Simulation summary

compound  case  theory  Ge–I bond length [angstrom]
gaseous germanium tetraiodide (GeI4)  Ge atom (bonded to 4 I), free gas-phase molecule  r2SCAN+rVV10  2.51